Calculated properties

Sn2As2Se5 [#164], sulfur-on-selenium substitution (S_Se) (next to 3 As), site fraction 1/20 by v2-sregTM → calculated electronic gap between occupied and empty levels 0.215 eV
Pb6SSe3Te2 [#99], neutral selenium-on-tellurium antisite defect (Se_Te) (site 1 of 2), 24-atom cell, chemical potentials of the pure elements by MS-PBEl (remark: doubtful: it includes the strain energy of another functional's geometry) → ΔEf -0.29 eV